DFT results

HSE06 gives a neutral Al vacancy (site 4 of 4) in Al3P2As in P-4m2 (48-atom cell) a calculated widest gap near the Fermi level of 0.609 eV and a calculated gap between filled and empty levels of 0.000 eV. DD-r2SCANH gives a neutral Ca interstitial in CaPdO3 in P6322 (30-atom cell) a calculated widest gap near the Fermi level of 1.350 eV, a calculated gap between filled and empty levels of 0.000 eV, a net spin moment of the cell of 2 μB and a largest spin moment on one atom of 0.441 μB. rev-vdW-DF2 gives As2Se3 in C2/m a calculated widest gap near the Fermi level of 0.535 eV and a calculated gap between filled and empty levels of 0.535 eV. As measured, As2Se3 (amorphous) has an optical gap of 1.7 eV (optical absorption edge). r2SCAN0 gives MgCdS2 in P3m1 a calculated widest gap near the Fermi level of 3.844 eV and a calculated gap between filled and empty levels of 3.844 eV.